First-principles data

HfTaV2Ge2 (space group P4mm) by HSE => D(E) averaged from about 0.2 eV below to about 0.2 eV above EF 0.263 states/eV per atom
Hf3TiFe8 (space group R3m), +0.75% biaxial strain in the (10-10) plane by r²SCAN (remark: doubtful) => total magnetic moment per atom 1.21 μ_B/atom